Calculated properties

compound & space group & system & method & calculated minimum direct energy gap [eV] \\
\hline
monoclinic Tl3AsSe2S & Cm & uniaxial [001] strain of +1.6% & DFT-r2SCAN & 1.028 \\